Simulation summary

Crystal	Space group	System	Method	Remark	WF [eV]
(110) Mn$_{2}$Au$_{3}$Al surface	#99	9.5 Å thick	optB88-vdW	-	4.70
CoNi$_{2}$Al$_{2}$	-	(001) film, thickness ≈ 7 Å, indices referred to the ordered cell, Cu substituted for the outermost Ni	HSE06	-	4.64
HfCrRuAl	F-43m	(110) surface, 19.8 Å film	r2SCAN	doubtful	4.44
(11-20) ordered Ba$_{0.5}$Ca$_{0.5}$Ni$_{2}$Ge surface	#187	6.1 Å thick	HSE06	-	3.07
(100) AuCu$_{2}$Zn surface	#139	3.8 Å thick	r2SCAN	-	4.68
(010) Au$_{3}$Sn$_{2}$ surface	#43	3.5 Å thick	PBEsol	-	4.43
(010) AuAgBiSe$_{3}$ surface	#11	6.1 Å thick	HSE06	-	4.93
(100) Nb$_{3}$W$_{3}$Mo$_{2}$ surface	#71	9.0 Å thick	r2SCAN	-	4.57
(11-20) MoRu$_{4}$Co surface	#187	4.0 Å thick	r2SCAN	-	4.22
(10-10) BaAu$_{5}$ surface	#191	4.0 Å thick	r2SCAN	-	4.70
(110) Ta$_{5}$Ru surface	#12	9.2 Å thick	PBEsol	-	3.87
(10-10) VNi$_{3}$ surface	#194	8.5 Å thick	r2SCAN+rVV10	-	4.91
(010) NiCu$_{5}$ surface	#38	7.5 Å thick	r2SCAN+rVV10	-	4.43
(11-20) Co$_{2}$AgCu surface	#160	6.5 Å thick	HSE06	doubtful: the cells may be in different spin or electronic states, so their differences needn't come from the stated change	4.11
TiIn	Pmma	(110) surface, 10.2 Å film	HSE06	-	3.91
(110) TaNi$_{5}$ surface	#12	12.8 Å thick	HSE06	-	4.70
Ba2Au3	R-3m	(11-20) surface, 11.9 Å film	HSEsol	-	2.82
Ba2CuN2	I4/mmm	(100) surface, 4.0 Å film	HSE12s	-	1.64
(10-10) CoCuSn$_{2}$ surface	#164	10.3 Å thick	LDA	-	4.35
(11-20) Pt$_{3}$Ni$_{4}$ surface	#160	6.6 Å thick	r2SCAN	-	4.76
(110) iron monoaluminide surface	#74	9.6 Å thick	r2SCAN+rVV10	-	4.40
Nb4Pt	C2/m	(100) surface, 6.6 Å film	r2SCAN	-	3.53
molybdenum phosphide	-	(110) film, ~8 Å thick, outermost P replaced by As	r2SCAN	-	4.43
cobalt diselenide	-	(001) film, thickness ≈ 10 Å	HSE06	-	5.74